With the study of doping limits (r2SCAN, against HSE06's band edges), we obtain for ZnSc2Se4 spinel an E_C − E_F at the n-type doping limit of -0.76 eV, a VBM-referenced Fermi energy at the hole-doping limit of -0.20 eV and a higher of the two doping limits, each measured into the gap from its band edge of -0.20 eV.